Calculated properties

As measured, SiC (2H, P63mc) at ambient pressure has a band gap of 3.2 eV.
Q: What does GW (G0W0 from PBE) give for wurtzite silicon carbide (external pressure of 10 GPa)?
A: The theoretical band gap E$_g$ is 3.12 eV.

Q: What does SevenNet-l3i5 (machine-learned potential) give for GaAlSb$_2$ (R3m, rhombohedral) (remark: without LO-TO splitting)?
A: The maximum zone-center phonon frequency (no LO-TO splitting) is 264 cm⁻¹.